First-principles data

At the DD-PBE0 on HSE06 geometries level, a nearest-neighbor B<sub>Si</sub>–Na<sub>i</sub> pair in low quartz (SiO<sub>2</sub>) (charge -1, spin 1/2, about C1 symmetry, nucleus: O with 2 Si at 1.61 to 1.71 Å, 1.71 Å from the atom with the most spin) (remark: this charge is never the stable one) shows an isotropic ¹⁷O HFCC of -123 MHz, an anisotropic ¹⁷O hyperfine coupling constant b (A∥ = a + 2b) of -23.3 MHz, a ¹⁷O nuclear quadrupole coupling e²Qq/h of -3.90 MHz and a net unpaired spin inside the atomic Voronoi polyhedron of 0.150 electrons. At the DD-PBE0 on HSE06 geometries level, a nearest-neighbor Hf<sub>Ga</sub>–Zn<sub>Ga</sub> pair in β-Ga<sub>2</sub>O<sub>3</sub> (charge +1, spin 1/2, on the Ga site with 4 O at a mean 1.84 Å and the Ga site with 6 O at a mean 2.00 Å, about C1 symmetry, nucleus: O with 3 Ga at 1.87 to 2.03 Å, 2.38 Å from the atom with the most spin) shows an isotropic ¹⁷O HFCC of -57.2 MHz, an anisotropic ¹⁷O hyperfine coupling constant b (A∥ = a + 2b) of -42.3 MHz, a ¹⁷O nuclear quadrupole coupling e²Qq/h of 0.98 MHz and a net unpaired spin inside the atomic Voronoi polyhedron of 0.250 electrons. At the HSE06 level, a Pd<sub>Al</sub> center in corundum (Al<sub>2</sub>O<sub>3</sub>) (charge -2, spin 1/2, about C1 symmetry, nucleus: O with 3 Al at 1.77 to 1.88 Å and 1 Pd at 2.43 Å, 2.43 Å from the atom with the most spin) shows an isotropic ¹⁷O HFCC of -3.24 MHz, an anisotropic ¹⁷O hyperfine coupling constant b (A∥ = a + 2b) of -1.90 MHz, a ¹⁷O nuclear quadrupole coupling e²Qq/h of 3.25 MHz, an asymmetry of the EFG tensor of 0.55, a net unpaired spin inside the atomic Voronoi polyhedron of 0.007 electrons and a l = 1 component of the spin population in the atom's PAW sphere of 0.006 electrons. According to DD-PBE0 on HSE06 geometries, a nearest-neighbor N<sub>O</sub>–Nb<sub>Zr</sub> pair in baddeleyite (ZrO<sub>2</sub>) (charge +1, spin 1/2, on the O site with 3 Zr at a mean 2.09 Å, about C1 symmetry, nucleus: O with 3 Zr at 2.03 to 2.18 Å, 2.81 Å from the atom with the most spin) (remark: this charge is never the stable one) has an isotropic ¹⁷O HFCC of -8.74 MHz, an anisotropic ¹⁷O hyperfine coupling constant b (A∥ = a + 2b) of -5.03 MHz, a ¹⁷O nuclear quadrupole coupling e²Qq/h of -0.80 MHz and a net unpaired spin inside the atomic Voronoi polyhedron of 0.029 electrons.